At the one-shot HSE06 on r²SCAN+rVV10 orbitals and geometries level, an unsupported 6-cation-layer Hf₀.₅Zr₀.₅O₂ (001) slab cleaved from the centrosymmetric orthorhombic Pbcn phase (hkl relative to a 5.0 Å × 5.7 Å × 5.2 Å cell, alternating Hf and Zr cation planes, unpassivated) (remark: not checked against measurements) shows a surface energy (mean of both faces) of 1.58 J/m², an energy relative to the bulk monoclinic (P21/c) phase of 547.2 meV per cation and an energy of the crystal that it was cut from relative to the bulk monoclinic (P21/c) phase of 82.6 meV per cation.

According to HSE06 on r²SCAN+rVV10 geometries, an unsupported 8-cation-layer (101) slab cleaved from ferroelectric o-ZrO₂ (Pca21) (polar axis c, in-plane lattice relaxed, with areas as cut, with 1 × (OH⁻ added on the positive face and H⁺ added on the negative face) per 37 Å² cell) (remark: not checked against measurements) has a surface energy (mean of both faces, relative to the crystal and free H2O at 0 K) of 1.07 J/m², an energy relative to the bulk monoclinic (P21/c) phase and free H2O at 0 K of 371.9 meV per cation and an energy of the crystal that it was cut from relative to the bulk monoclinic (P21/c) phase of 62.7 meV per cation.